First-principles data

* Ga₄P₃N (P-43m), neutral missing N atom (VN), 32-atom cell: GGA-PBE N(E) within ~0.4 eV of EF 0.122 states/eV per atom
* Hf2Nb3WN6 (P3m1), neutral W-on-Hf antisite (site 1 of 2), 48-atom cell: GGA-PBE N(E) within ~0.4 eV of EF 0.324 states/eV per atom